r²SCAN predicts that simple cubic germanium (Pm-3m, #221) has a density of states N(E) averaged over approximately EF ± 0.4 eV of 0.459 states/eV per atom.